First-principles data

[r2SCAN] Ba6Sr2Pt (Fm-3m): N(E_F) = 0.84 per eV per atom
[r2SCAN] Ti9C4O2 (P-3c1): magnetic polarization J = 0.052 T, spin polarisation at the Fermi level = -16 %